Compound & Case & Theory & Remark & Result \\
\hline
amorphous SiO$_2$ surface bearing 4.1 OH per square nanometer & etch step (*O)2SiF2 + Cl2(g) → (*O)SiClF2 + *OCl (Cl2 breaking the Si-O back bond; once the site has reacted with 1 HF), Si site with initial bond lengths Si-F 1.57, 1.58 Å and Si-O 1.61, 1.61 Å, breaking the 1.61 Å bond, 1.45 nm² cell & r2SCAN+rVV10 & one patch of a glass that a learned potential made; one site of one small amorphous model; the surface is metastable, as it has a lower form; charges from the smooth valence density & summed Bader partial charge of the atoms supplied by the gas (transition state) -0.43 e; total Bader charge Q of the gas-derived atoms in the adsorbed-product structure -0.52 e \\
(10$\bar{1}$0) surface of GaN with one NH$_2$ bonded to each outermost gallium atom and one H to each outermost nitrogen atom & etch step *NH + HCl(g) → Cl (on 1 Ga) + *NH-H (HCl splitting its H-Cl bond), A$_{cell}$ = 0.99 nm² & r2SCAN+rVV10 & charges from the smooth valence density & total Bader charge Q of the gas-derived atoms in the adsorbed-product structure -0.29 e \\
bare β-Si$_3$N$_4$(10$\bar{1}$0) slab & etch step *NH + HBr(g) → Br (on 1 Si) + *NH-H (HBr splitting its H-Br bond; once the site has reacted with 1 HBr), A$_{cell}$ = 1.32 nm² & r2SCAN+rVV10 & charges from the smooth valence density & summed Bader partial charge of the atoms supplied by the gas (transition state) 0.05 e \\
bare rutile SnO$_2$(110) slab & etch step CHF3(g) → CF2 (near the surface, with no covalent bond to it) + F (on 1 Sn) + H (on 1 O) (CHF3 breaking its C-F bond), A$_{cell}$ = 1.29 nm² & r2SCAN+rVV10 & sensitive to the slab's thickness; charges from the smooth valence density & summed Bader partial charge of the atoms supplied by the gas (transition state) -0.02 e \\
F/H-terminated AlN(10$\bar{1}$0) (one F per surface Al, one H per surface N) & etch step *NH + HBr(g) → Br (on 1 Al) + *NH-H (HBr splitting its H-Br bond), A$_{cell}$ = 0.93 nm² & r2SCAN+rVV10 & charges from the smooth valence density & summed Bader partial charge of the atoms supplied by the gas (transition state) -0.21 e; total Bader charge Q of the gas-derived atoms in the adsorbed-product structure -0.26 e \\
clean MgO(100) surface & etch step F2(g) → F (on 1 Mg and 1 O) + F (on 1 Mg) (F2 breaking its F-F bond), A$_{cell}$ = 1.41 nm² & r2SCAN+rVV10 & charges from the smooth valence density & total Bader charge Q of the gas-derived atoms in the adsorbed-product structure -1.10 e \\